Within scalar-relativistic PBE0, a pair of neutral Ge and Au atoms in vacuum (lowest-energy state found, with respect to the isolated atoms) (remark: not checked against measurements) is found to have an interaction energy (0.35 Å apart) of 8711.4 eV, an interaction energy (0.4 Å apart) of 5972.9 eV, an interaction energy (0.45 Å apart) of 4219.5 eV, an interaction energy (0.5 Å apart) of 3021.4 eV, an interaction energy (0.6 Å apart) of 1583.6 eV and an interaction energy (0.7 Å apart) of 886.1 eV. Within scalar-relativistic MP2, an isolated pair of neutral Br and Mo atoms (lowest electronic state found, relative to the separate atoms) (remark: not checked against measurements) is found to have an interaction energy (0.45 Å apart) of 3127.7 eV, an interaction energy (0.5 Å apart) of 2246.6 eV, an interaction energy (0.6 Å apart) of 1200.6 eV, an interaction energy (0.7 Å apart) of 701.4 eV, an interaction energy (0.8 Å apart) of 437.0 eV and an interaction energy (0.9 Å apart) of 280.3 eV. a pair of neutral Sb and Os atoms in vacuum (lowest-energy state found, with respect to the isolated atoms) was studied in scalar-relativistic r2SCAN (remark: not checked against measurements), where its interaction energy (0.4 Å apart) equals 8420.5 eV, its interaction energy (0.45 Å apart) equals 5839.1 eV, its interaction energy (0.5 Å apart) equals 4183.9 eV, its interaction energy (0.6 Å apart) equals 2304.4 eV, its interaction energy (0.7 Å apart) equals 1322.3 eV and its interaction energy (0.8 Å apart) equals 780.3 eV. a pair of neutral Si and In atoms in vacuum (lowest-energy state found, with respect to the isolated atoms) was studied in scalar-relativistic r2SCAN (remark: not checked against measurements), where its interaction energy (0.6 Å apart) equals 745.2 eV, its interaction energy (0.7 Å apart) equals 460.6 eV, its interaction energy (0.8 Å apart) equals 284.3 eV, its interaction energy (0.9 Å apart) equals 174.3 eV, its interaction energy (1 Å apart) equals 108.8 eV and its interaction energy (1.1 Å apart) equals 69.64 eV. a pair of neutral Ne and Co atoms in vacuum (lowest-energy state found, with respect to the isolated atoms) was studied in scalar-relativistic CCSD(T) (remark: not checked against measurements), where its interaction energy (2 Å apart) equals 0.929 eV, its interaction energy (2.2 Å apart) equals 0.576 eV, its interaction energy (2.4 Å apart) equals 0.353 eV and its interaction energy (2.6 Å apart) equals 0.210 eV. a pair of neutral P and Pt atoms in vacuum (lowest-energy state found, with respect to the isolated atoms) was studied in scalar-relativistic MP2 (remark: not checked against measurements; lacks spin-orbit coupling, which matters here), where its interaction energy (1 Å apart) equals 124.0 eV, its interaction energy (1.1 Å apart) equals 75.34 eV, its interaction energy (1.2 Å apart) equals 44.93 eV, its interaction energy (1.3 Å apart) equals 25.77 eV, its interaction energy (1.4 Å apart) equals 13.63 eV and its interaction energy (1.5 Å apart) equals 5.920 eV. an isolated pair of neutral Sr and Pb atoms (lowest electronic state found, relative to the separate atoms) was studied in scalar-relativistic LDA (remark: not checked against measurements), where its interaction energy (0.35 Å apart) equals 10531.3 eV, its interaction energy (0.4 Å apart) equals 7264.8 eV, its interaction energy (0.45 Å apart) equals 5098.5 eV, its interaction energy (0.5 Å apart) equals 3642.1 eV, its interaction energy (0.6 Å apart) equals 1997.8 eV and its interaction energy (0.7 Å apart) equals 1177.4 eV. a pair of neutral Si and V atoms in vacuum (lowest-energy state found, with respect to the isolated atoms) was studied in scalar-relativistic LDA (remark: not checked against measurements), where its interaction energy (1 Å apart) equals 62.70 eV, its interaction energy (1.1 Å apart) equals 37.73 eV, its interaction energy (1.2 Å apart) equals 22.81 eV, its interaction energy (1.3 Å apart) equals 13.72 eV, its interaction energy (1.4 Å apart) equals 7.918 eV and its interaction energy (1.5 Å apart) equals 3.836 eV. a pair of neutral H and Re atoms in vacuum (lowest-energy state found, with respect to the isolated atoms) was studied in scalar-relativistic MP2 (remark: not checked against measurements), where its interaction energy (0.07 Å apart) equals 8174.6 eV, its interaction energy (0.1 Å apart) equals 4656.8 eV, its interaction energy (0.125 Å apart) equals 3189.8 eV, its interaction energy (0.15 Å apart) equals 2285.6 eV, its interaction energy (0.2 Å apart) equals 1271.0 eV and its interaction energy (0.25 Å apart) equals 770.8 eV. Within scalar-relativistic MP2, a pair of neutral Sb and Ta atoms in vacuum (lowest-energy state found, with respect to the isolated atoms) (remark: not checked against measurements; lacks spin-orbit coupling, which matters here) is found to have an interaction energy (1.1 Å apart) of 185.3 eV, an interaction energy (1.2 Å apart) of 121.9 eV, an interaction energy (1.3 Å apart) of 80.10 eV, an interaction energy (1.4 Å apart) of 52.53 eV, an interaction energy (1.5 Å apart) of 34.37 eV and an interaction energy (1.6 Å apart) of 22.19 eV. a pair of neutral Nb and Ru atoms in vacuum (lowest-energy state found, with respect to the isolated atoms) was studied in scalar-relativistic CCSD(T) (remark: not checked against measurements), where its interaction energy (1.6 Å apart) equals 0.502 eV. Within scalar-relativistic r2SCAN, an isolated pair of neutral Si and Sn atoms (lowest electronic state found, relative to the separate atoms) (remark: not checked against measurements; the basis may hold a barely bound electron too tightly) is found to have an interaction energy (0.45 Å apart) of 1772.0 eV. Within scalar-relativistic Hartree-Fock, a pair of neutral F and Cu atoms in vacuum (lowest-energy state found, with respect to the isolated atoms) (remark: not checked against measurements) is found to have an interaction energy (1 Å apart) of 32.75 eV, an interaction energy (1.1 Å apart) of 18.18 eV, an interaction energy (1.2 Å apart) of 9.040 eV, an interaction energy (1.3 Å apart) of 3.479 eV, an interaction energy (1.4 Å apart) of 0.255 eV and an interaction energy (1.5 Å apart) of -1.500 eV. Within scalar-relativistic r2SCAN, a pair of neutral B and Pb atoms in vacuum (lowest-energy state found, with respect to the isolated atoms) (remark: not checked against measurements; lacks spin-orbit coupling, which matters here) is found to have an interaction energy (1.4 Å apart) of 8.742 eV, an interaction energy (1.5 Å apart) of 4.782 eV, an interaction energy (1.6 Å apart) of 2.145 eV, an interaction energy (1.8 Å apart) of -0.811 eV and an interaction energy (2 Å apart) of -2.306 eV. a pair of neutral F and W atoms in vacuum (lowest-energy state found, with respect to the isolated atoms) was studied in scalar-relativistic MP2 (remark: not checked against measurements), where its interaction energy (0.6 Å apart) equals 520.0 eV and its interaction energy (0.7 Å apart) equals 286.2 eV. an isolated pair of neutral Mg and Ge atoms (lowest electronic state found, relative to the separate atoms) was studied in scalar-relativistic r2SCAN (remark: not checked against measurements), where its interaction energy (0.5 Å apart) equals 767.6 eV, its interaction energy (0.6 Å apart) equals 452.7 eV, its interaction energy (0.7 Å apart) equals 269.8 eV, its interaction energy (0.8 Å apart) equals 160.3 eV, its interaction energy (0.9 Å apart) equals 98.10 eV and its interaction energy (1 Å apart) equals 62.59 eV.